thermal Mo ALD on Mo(110) with Mo((CH3)3CN)2(N(CH3)2)2 as the precursor and then CH3CH2OH as the co-reactant, doses: 10 Pa for 2 s then 100 Pa for 10 s, with 5 s purges by a mean-field microkinetic model on optB88-vdW//rev-vdW-DF2 (worse than guessing on published processes) (remark: this model missed its lab check; the model has no sink for the precursor's carbon, so any that stays limits growth; saturation is unsure, as dense layers rebuild the surface; no growth of Mo, with solid C favoured; that may be false, as this functional puts deposition too far uphill) → net Mo deposition per ALD cycle at 100 °C 0.00 atoms/nm², net Mo deposition per ALD cycle at 200 °C 0.00 atoms/nm², net Mo deposition per ALD cycle at 300 °C 0.00 atoms/nm², net Mo deposition per ALD cycle at 400 °C 0.00 atoms/nm²